DFT results

non-crystalline In–Ga–Zn oxide with [In]:[Ga]:[Zn] = 2:1:1, In atom (bonded to 5 O at 2.04 to 2.18 Å), undefected host, quenched structure no. 6 / r2SCAN meta-GGA (remark: such values missed their lab check, which had only other elements; a learned potential made the glass) / QCC C_Q for In-115: 258 MHz / electric-field-gradient (EFG) asymmetry η: 0.81
a-InGaZnO4 (cooling rate 270 K/ps), In atom (bonded to 6 O; 2.75 Å from the defect) at interstitial H (charge -1; as a hydroxyl; nearest metals Ga at 2.5 Å, Zn at 2.6 Å, Zn at 2.7 Å, In at 2.7 Å and Zn at 2.8 Å) / r2SCAN meta-GGA (remark: such values missed their lab check, which had only other elements; a learned potential made the glass; it may ionize in a larger cell; metals trap two of the electrons, and in HSE06 such forms are almost never as stable as charge +1; includes a lasting rearrangement of the glass) / QCC C_Q for In-115: 204 MHz / electric-field-gradient (EFG) asymmetry η: 0.55
In-Zn-O in the amorphous phase (In:Zn at. ratio 1:1), In atom (bonded to 6 O; to 5 O without the defect; 2.55 Å from the defect) at interstitial H (charge -1; as a hydroxyl; nearest metals Zn at 2.2 Å, Zn at 2.4 Å, In at 2.6 Å, In at 2.6 Å and In at 2.7 Å) / r2SCAN meta-GGA (remark: such values missed their lab check, which had only other elements; a learned potential made the glass; metals trap two of the electrons, and in HSE06 such forms are almost never as stable as charge +1; includes a lasting rearrangement of the glass; the sign means little, as η is near 1) / QCC C_Q for In-115: 125 MHz / electric-field-gradient (EFG) asymmetry η: 0.90
In-Ga-O in the amorphous phase (In:Ga at. ratio 3:1), In atom (bonded to 5 O; 3.98 Å from the defect) at an O vacancy holding one H (charge +1; as H on metal; the missing O was bonded to 1 In and 2 Ga; nearest metals Ga at 2.1 Å, In at 2.3 Å, Ga at 2.7 Å, Ga at 3.3 Å and In at 3.5 Å) / r2SCAN meta-GGA (remark: such values missed their lab check, which had only other elements; a learned potential made the glass) / QCC C_Q for In-115: -263 MHz / electric-field-gradient (EFG) asymmetry η: 0.71
non-crystalline In–Ga–Zn oxide with [In]:[Ga]:[Zn] = 3:1:1, In atom (bonded to 6 O at 2.06 to 2.35 Å), undefected host, quenched structure no. 2 / r2SCAN with semicore states (remark: such values missed their lab check, which had only other elements; a learned potential made the glass) / QCC C_Q for In-115: -274 MHz
non-crystalline In–Ga–Zn oxide with [In]:[Ga]:[Zn] = 4:2:3, In atom (with a share of the trapped electrons; neighbours O at 2.12, 2.24, 2.30, 2.47 and 2.52 Å; nearest metal In at 3.07 Å; 2.64 Å from the defect) at interstitial H (charge -1; as a hydroxyl; nearest metals In at 2.3 Å, Zn at 2.5 Å, In at 2.6 Å, Zn at 2.8 Å and In at 2.9 Å) / LAK on r2SCAN geometries (remark: such values missed their lab check, which had only other elements; a learned potential made the glass; metals trap two of the electrons, and in HSE06 such forms are almost never as stable as charge +1; includes a lasting rearrangement of the glass) / QCC C_Q for In-115: -267 MHz / electric-field-gradient (EFG) asymmetry η: 0.21
In-Zn-O in the amorphous phase (In:Zn at. ratio 1:5), In atom (with a share of the trapped electrons; neighbours O at 2.13, 2.14, 2.14 and 2.21 Å; nearest metal Zn at 2.66 Å; 2.18 Å from the defect) at an O vacancy (charge 0; the missing O was bonded to 1 In and 3 Zn; nearest metals Zn at 1.6 Å, Zn at 1.7 Å, In at 2.2 Å, Zn at 2.6 Å and Zn at 3.1 Å) / HSE06 on r2SCAN geometries (remark: such values missed their lab check, which had only other elements; a learned potential made the glass; the sign means little, as η is near 1) / QCC C_Q for In-115: 135 MHz / electric-field-gradient (EFG) asymmetry η: 0.98
non-crystalline In–Ga–Zn oxide with [In]:[Ga]:[Zn] = 1:4:1, In atom (bonded to 6 O; 2.70 Å from the defect) at interstitial H (charge -1; as a hydroxyl; nearest metals Ga at 2.6 Å, In at 2.7 Å, In at 2.8 Å, In at 2.9 Å and Zn at 2.9 Å) / HSE06 on r2SCAN geometries (remark: such values missed their lab check, which had only other elements; a learned potential made the glass; metals trap two of the electrons, and in HSE06 such forms are almost never as stable as charge +1; includes a lasting rearrangement of the glass) / QCC C_Q for In-115: -183 MHz
amorphous In2O3, In atom (bonded to 6 O; 3.94 Å from the defect) at an O vacancy holding one H (charge -1; as H on metal; the missing O was bonded to 3 In; nearest metals In at 2.1 Å, In at 2.4 Å, In at 2.5 Å, In at 3.2 Å and In at 3.6 Å) / r2SCAN meta-GGA (remark: such values missed their lab check, which had only other elements; a learned potential made the glass; it may ionize in a larger cell; metals trap two of the electrons, and in HSE06 such forms are almost never as stable as charge +1; includes a lasting rearrangement of the glass; the sign means little, as η is near 1) / QCC C_Q for In-115: -161 MHz / electric-field-gradient (EFG) asymmetry η: 0.91
amorphous In-Zn oxide (In:Zn = 5:1), In atom (bonded to 6 O; to 5 O without the defect; 3.98 Å from the defect) at interstitial H (charge -1; as H on metal; nearest metals In at 1.9 Å, In at 1.9 Å, In at 2.1 Å, In at 3.0 Å and In at 3.2 Å) / LAK on r2SCAN geometries (remark: such values missed their lab check, which had only other elements; a learned potential made the glass; usually not the lowest form at this charge) / QCC C_Q for In-115: 241 MHz
amorphous In-Ga-Zn oxide (In:Ga:Zn = 10:1:1), In atom (bonded to 6 O; 3.84 Å from the defect) at an O vacancy (charge 0; the missing O was bonded to 3 In; nearest metals In at 1.3 Å, In at 1.9 Å, In at 2.5 Å, In at 3.6 Å and In at 3.6 Å) / LAK on r2SCAN geometries (remark: such values missed their lab check, which had only other elements; a learned potential made the glass; includes a lasting rearrangement of the glass) / QCC C_Q for In-115: 233 MHz
In-Ga-O in the amorphous phase (In:Ga at. ratio 1:1), In atom (bonded to 5 O at 2.07 to 2.23 Å) (the higher in coupling of 2 such), undefected host, quenched structure no. 3 / r2SCAN meta-GGA (remark: such values missed their lab check, which had only other elements; a learned potential made the glass) / QCC C_Q for In-115: 331 MHz / electric-field-gradient (EFG) asymmetry η: 0.48
non-crystalline In–Ga–Zn oxide with [In]:[Ga]:[Zn] = 3:1:2, In atom (bonded to 5 O; to 6 O without the defect; 2.56 Å from the defect) at an O vacancy (charge +2; the missing O was bonded to 3 In and 1 Zn; nearest metals In at 2.4 Å, In at 2.5 Å, In at 2.6 Å, Zn at 2.8 Å and In at 3.5 Å) / LAK on r2SCAN geometries (remark: such values missed their lab check, which had only other elements; a learned potential made the glass) / QCC C_Q for In-115: -245 MHz
non-crystalline In–Ga–Zn oxide with [In]:[Ga]:[Zn] = 1:3:2, In atom (bonded to 6 O; 3.07 Å from the defect) at interstitial H (charge -1; as a hydroxyl; nearest metals Zn at 2.4 Å, Zn at 2.5 Å, Ga at 2.5 Å, Zn at 2.8 Å and In at 3.1 Å) / r2SCAN meta-GGA (remark: such values missed their lab check, which had only other elements; a learned potential made the glass; metals trap two of the electrons, and in HSE06 such forms are almost never as stable as charge +1; includes a lasting rearrangement of the glass) / QCC C_Q for In-115: 108 MHz / electric-field-gradient (EFG) asymmetry η: 0.54
non-crystalline In–Ga–Zn oxide with [In]:[Ga]:[Zn] = 1:1:2, In atom (bonded to 5 O; to 6 O without the defect; 3.36 Å from the defect) at interstitial H (charge -1; as H on metal; nearest metals Zn at 1.7 Å, Zn at 1.7 Å, Ga at 2.5 Å, Zn at 3.0 Å and Ga at 3.2 Å) / r2SCAN meta-GGA (remark: such values missed their lab check, which had only other elements; a learned potential made the glass; usually not the lowest form at this charge) / QCC C_Q for In-115: 170 MHz / electric-field-gradient (EFG) asymmetry η: 0.60
non-crystalline In–Ga–Zn oxide with [In]:[Ga]:[Zn] = 4:1:1, In atom (bonded to 5 O; to 4 O without the defect; 3.89 Å from the defect) at an O vacancy holding one H (charge -1; as H on metal; the missing O was bonded to 4 In; nearest metals In at 1.8 Å, In at 2.0 Å, In at 2.6 Å, In at 2.8 Å and In at 3.4 Å) / LAK on r2SCAN geometries (remark: such values missed their lab check, which had only other elements; a learned potential made the glass; it may ionize in a larger cell; metals trap two of the electrons, and in HSE06 such forms are almost never as stable as charge +1; the sign means little, as η is near 1) / QCC C_Q for In-115: 171 MHz